GGA-PBEsol predicts that Cu3HfS4 (space group No. 121) has an elastic tensor component C33 of 99.05 GPa, an elastic tensor component C44 of 6.42 GPa, a Poisson's ratio from the Hill-averaged bulk and shear moduli of 0.468, a longitudinal wave speed cL in a polycrystal of 4.146 km s⁻¹, a shear sound speed (polycrystalline) of 1.011 km s⁻¹ and a θD^el of 129.5 K.
HSE gives Y6Pt3AlGa2 (space group C2) an average volume per atom of 23.1 Å3/atom.
r²SCAN gives Hf4AsSnN2 (space group No. 187) (on the lattice of Hf4AuSnN2) a 300 K lattice-scattering resistivity in the basal plane of 24.93 μΩ·cm, an e-ph resistivity at 300 K (I ∥ c) of 67.07 μΩ·cm, an electron-phonon coupling constant λ of 0.604 and a conduction-electron mean free path at 300 K of 5.472 nm.
r²SCAN gives CoLaH6 (space group No. 166) a CBM effective mass of 0.74 m_e.
optB88-vdW gives ZrTaSn (space group P4/nmm) a density of states N(E) averaged over approximately EF ± 0.2 eV of 0.532 states/eV per atom.
r²SCAN gives Lu3MgO (space group No. 47) (on the lattice of MgSc3O) an electron-phonon resistivity at 300 K of 30.2 μΩ·cm.
SCAN0 gives MgLiAs (space group No. 216) a calculated VBM–CBM gap of 2.87 eV.
vdW-DF2 gives Zn3PdRh2 (space group No. 123) (+1% biaxial strain in the (100) plane) a density of states N(E) averaged over approximately EF ± 0.2 eV of 0.474 states/eV per atom, an E_strained − E_unstrained of 1.124 meV/atom and an average in-plane stress (tensile positive) of 1.365 GPa.